| crystal | space group | system | theory | remark | formation energy [eV/atom] |
|---|---|---|---|---|---|
| Nb-Ni-Cu-Al compound NbNiCuAl | F-43m, No. 216 | - | DFT-HSE06 | doubtful: it includes the strain energy of another functional's geometry | -0.29 |
| CsRb4CuSb2 | R-3m | - | SevenNet-0 (machine-learned potential) | - | -0.32 |
| cadmium magnesium zinc sulfide Cd2MgZn3S6 | Pm, No. 6 | - | DFT-r2SCAN | doubtful: it includes the strain energy of another functional's geometry | -1.03 |
| W2SnS5Te | Cm, No. 8 | - | r2SCAN+rVV10 | - | -0.52 |
| barium magnesium tin arsenide BaMgSnAs2 | Cmc21, No. 36 | - | DFT-r2SCAN | doubtful: it includes the strain energy of another functional's geometry | -0.79 |
| Fe-Co-Ni-Pd compound Fe2Co5NiPd4 | Cm, No. 8 | - | DFT-HSE06 | doubtful: it includes the strain energy of another functional's geometry | -0.21 |
| CdZn2S3 | R3m | - | DFT-HSE06 | - | -0.88 |
| strontium tantalum niobium oxide Sr4Ta3NbO14 | Amm2, No. 38 | - | SevenNet-l3i5 (machine-learned potential) | - | -3.01 |
| Ag-Cu-Pt compound Ag6CuPt7 | Amm2, No. 38 | - | DFT-PBEsol | - | -0.02 |
| TaNb3SeS11 | Pm, No. 6 | - | rev-vdW-DF2 | - | -0.97 |
| InSbGeTe4 | R3m, No. 160 | isolated sheet, 1 layer | DFT-r2SCAN | doubtful: it includes the strain energy of another functional's geometry | -0.17 |
| SrYPt2P2 | P-3m1 | - | PET-OMAD-S (machine-learned potential) | - | -1.28 |
| CuAsSe | Pnma, No. 62 | - | r2SCAN+SOC | doubtful: it includes the strain energy of another functional's geometry | -0.18 |
| La-Ag-Zn compound LaAgZn2 | Fm-3m, No. 225 | - | DFT-r2SCAN | - | -0.25 |
| Co-Al-Ga compound Co2Al3Ga | Pn-3m, No. 224 | - | DFT-HSE06 | doubtful: it includes the strain energy of another functional's geometry | -0.07 |
| magnesium manganese oxide Mg3MnO4 | I4/mmm, No. 139 | - | DFT-PBEsol | not the ground state | -2.35 |
| Nb8InHgAl2C4 | Imm2, No. 44 | - | PET-OMat-S (machine-learned potential) | - | -0.46 |
| Na10CuAgAs4 | P2/m | - | WC | doubtful: it includes the strain energy of another functional's geometry | -0.36 |
| Cs2AgCoI4Cl2 | C2/m, No. 12 | - | DFT-HSE06 | - | -1.04 |
| Ti-Ta compound TiTa | Cmmm, No. 65 | - | optPBE-vdW | doubtful: it includes the strain energy of another functional's geometry | 0.08 |
| zirconium cobalt germanide Zr3CoGe2 | Pnma, No. 62 | - | DFT-HSE06 | doubtful: it includes the strain energy of another functional's geometry | -0.70 |
| Au-Ag-In compound Au3Ag2In | Pmmn, No. 59 | - | DFT-HSE06 | doubtful: it includes the strain energy of another functional's geometry | -0.11 |
| RbK3Na2Li2Te4 | Fmm2 | - | DFT-HSE06 | - | -1.14 |
| CuAgZnSiS2Te2 | C2 | - | DFT-PBEsol | - | -0.27 |
| Ga5P4As | I-4m2, No. 119 | - | DFT-r2SCAN | - | -0.50 |
| Zr3Ti3GaBiSb | P-6, No. 174 | - | DFT-r2SCAN | - | -0.62 |
| Ag2SiTe3 | Cc, No. 9 | - | DFT-PBEsol | - | -0.02 |
| Pb3CdSSe3 | Cm, No. 8 | - | r2SCAN+rVV10 | doubtful: it includes the strain energy of another functional's geometry | -0.68 |
| Co-Ni-Cu compound CoNiCu4 | P3m1, No. 156 | - | PET-OMat-S (machine-learned potential) | - | 0.03 |
| hafnium zirconium tin sulfide Hf2ZrSnS8 | Pm, No. 6 | - | rev-vdW-DF2 | - | -1.39 |
| vanadium antimonide V5Sb4 | I4/m, No. 87 | - | DFT-HSE06 | doubtful: it includes the strain energy of another functional's geometry | -0.21 |
| Zn-Ga-Bi compound ZnGaBi | F-43m, No. 216 | - | DFT-r2SCAN | - | 0.13 |